First-principles data

Calculations on ScHfN [No. 187] with DFT (LDA) yield an average DOS within approximately ±0.2 eV of the Fermi level of 0.366 states/eV per atom. With DFT (LDA), we obtain for WPt2 [No. 139] (remark: doubtful: the average over energy may be far from the value at the Fermi level itself, and can even change the other way) an average DOS within approximately ±0.2 eV of the Fermi level of 0.573 states/eV per atom. Calculations on YZrAl6 [No. 187] with DFT-PBEsol yield an average DOS within approximately ±0.2 eV of the Fermi level of 0.236 states/eV per atom. Calculations on Au3AgZn2 [No. 123] with DFT-PBEsol yield an average DOS within approximately ±0.2 eV of the Fermi level of 0.260 states/eV per atom. Calculations on B2 PdAl [No. 221] (under biaxial strain of +1.2% in the (001) plane) with DFT-PBEsol yield an average DOS within approximately ±0.2 eV of the Fermi level of 0.318 states/eV per atom and an average band velocity magnitude at E_F of 10.38 10⁵ m/s. With optB88-vdW, we obtain for W2AlC [P63/mmc] (-0.75% biaxial strain in the (10-10) plane) an average DOS within approximately ±0.2 eV of the Fermi level of 0.641 states/eV per atom, a strain energy E_s of 1.541 meV/atom and an avg. in-plane stress (+ = tension) of -2.871 GPa. Calculations on BaAl2Sn3 [No. 191] with r2SCAN+SOC (remark: doubtful) yield an average DOS within approximately ±0.2 eV of the Fermi level of 0.451 states/eV per atom. With HSEsol, we obtain for damiaoite (PtIn2) (+1.5% shear, axes [110] and [001]) an average DOS within approximately ±0.2 eV of the Fermi level of 0.323 states/eV per atom, an average band velocity magnitude at E_F of 13.43 10⁵ m/s, a strain energy E_s of 0.635 meV/atom and a shear stress τ of 0.737 GPa. Calculations on LaYCuGe [No. 38] with DFT-PBEsol yield an average DOS within approximately ±0.2 eV of the Fermi level of 0.950 states/eV per atom, an average band velocity magnitude at E_F of 2.454 10⁵ m/s, a VRH shear modulus G of 30.86 GPa, a modulus of elasticity (Hill average) of 80.01 GPa, an isotropically averaged Drude plasma energy of 2.939 eV and a directionally averaged resistivity–mean free path product of 15.24 10⁻¹⁶ Ω m². With mBEEF, we obtain for Mg2V4CN [No. 164] an average DOS within approximately ±0.2 eV of the Fermi level of 0.589 states/eV per atom. With DFT-PBEsol, we obtain for SrCu2Sn2 [No. 12] an average DOS within approximately ±0.2 eV of the Fermi level of 0.399 states/eV per atom. With BLYP, we obtain for Al4N2PSb [No. 6] (uniaxial strain ε = +1.5% along [001]) an average DOS within approximately ±0.2 eV of the Fermi level of 0.121 states/eV per atom, a strain energy E_s of 1.300 meV/atom and a uniaxial stress σ (positive in tension) of 1.711 GPa. With DFT-PBEsol, we obtain for Y2SnSe [R-3m] an average DOS within approximately ±0.2 eV of the Fermi level of 0.404 states/eV per atom, an average band velocity magnitude at E_F of 4.119 10⁵ m/s, a VRH shear modulus G of 26.42 GPa, a modulus of elasticity (Hill average) of 69.98 GPa, a second-order elastic constant C11 of 88.37 GPa and a second-order elastic constant C12 of 49.76 GPa. Calculations on ZrRh2Zn [No. 225] (using the TiRh2Zn cell parameters) with WC yield an average DOS within approximately ±0.2 eV of the Fermi level of 0.195 states/eV per atom and an average band velocity magnitude at E_F of 5.248 10⁵ m/s. With hybrid DFT (HSE06), we obtain for NaO2F2 [No. 12] an average DOS within approximately ±0.2 eV of the Fermi level of 0.299 states/eV per atom. Calculations on Ru5Ge [No. 164] (using the Fe5Ge cell parameters) with DFT (LDA) yield an average DOS within approximately ±0.2 eV of the Fermi level of 0.816 states/eV per atom. Calculations on CaCo2O6 [No. 162] (ε = +2.25% along [11-20], all other strain components zero) with DFT-PBEsol yield an average DOS within approximately ±0.2 eV of the Fermi level of 0.550 states/eV per atom, a near-E_F spin polarization of -94.95 %, a highest spin moment of any atom of 1.125 μB, a strain energy E_s of 4.191 meV/atom and a uniaxial stress σ (positive in tension) of 5.291 GPa. Calculations on V2In [No. 139] (-3% biaxial strain in (001), no Poisson relaxation) with hybrid DFT (HSE06) yield an average DOS within approximately ±0.2 eV of the Fermi level of 0.407 states/eV per atom, an average band velocity magnitude at E_F of 5.731 10⁵ m/s, a strain energy E_s of 36.91 meV/atom and an avg. in-plane stress (+ = tension) of -13.44 GPa. With r2SCAN+SOC, we obtain for MgAg2Cu [No. 139] an average DOS within approximately ±0.2 eV of the Fermi level of 0.282 states/eV per atom and an average band velocity magnitude at E_F of 12.63 10⁵ m/s. Calculations on TiBC [P63/mmc] with TASK yield an average DOS within approximately ±0.2 eV of the Fermi level of 0.463 states/eV per atom. With DFT (r2SCAN), we obtain for LaScSb [No. 139] an average DOS within approximately ±0.2 eV of the Fermi level of 1.308 states/eV per atom. With PBEsol+SOC, we obtain for Sc2IrAg [No. 225] an average DOS within approximately ±0.2 eV of the Fermi level of 0.580 states/eV per atom. With mBEEF, we obtain for W3NbC4 [No. 35] an average DOS within approximately ±0.2 eV of the Fermi level of 0.359 states/eV per atom. Calculations on V2Mo3 [No. 166] with hybrid DFT (HSE06) yield an average DOS within approximately ±0.2 eV of the Fermi level of 0.483 states/eV per atom. With DFT (r2SCAN), we obtain for Sc2MoAl2Ga [No. 12] an average DOS within approximately ±0.2 eV of the Fermi level of 0.705 states/eV per atom. Calculations on Ni6SiSb [No. 123] with DFT (r2SCAN) yield an average DOS within approximately ±0.2 eV of the Fermi level of 0.533 states/eV per atom. With hybrid DFT (HSE06), we obtain for Sr2Hg2PAs [No. 187] an average DOS within approximately ±0.2 eV of the Fermi level of 0.376 states/eV per atom. Calculations on PdNiO2 [No. 166] (under biaxial strain of -1% in the (0001) plane) with hybrid DFT (HSE06) yield an average DOS within approximately ±0.2 eV of the Fermi level of 0.438 states/eV per atom, an average band velocity magnitude at E_F of 3.937 10⁵ m/s, a strain energy E_s of 2.250 meV/atom and an avg. in-plane stress (+ = tension) of -3.541 GPa. With DFT-PBEsol, we obtain for B1 ZnSe (under biaxial strain of +2% in the (001) plane) an average DOS within approximately ±0.2 eV of the Fermi level of 0.355 states/eV per atom, an average band velocity magnitude at E_F of 4.758 10⁵ m/s, a strain energy E_s of 6.360 meV/atom and an avg. in-plane stress (+ = tension) of 2.671 GPa. With DFT (LDA), we obtain for Y2RuAl [P4/mmm] an average DOS within approximately ±0.2 eV of the Fermi level of 0.538 states/eV per atom and an average band velocity magnitude at E_F of 4.630 10⁵ m/s. Calculations on HfTiSe2Te2 [P2/m] with rVV10+SOC yield an average DOS within approximately ±0.2 eV of the Fermi level of 0.317 states/eV per atom. With DFT-PBEsol, we obtain for Cd4TeSe3 [Pm-3m] an average DOS within approximately ±0.2 eV of the Fermi level of 0.306 states/eV per atom.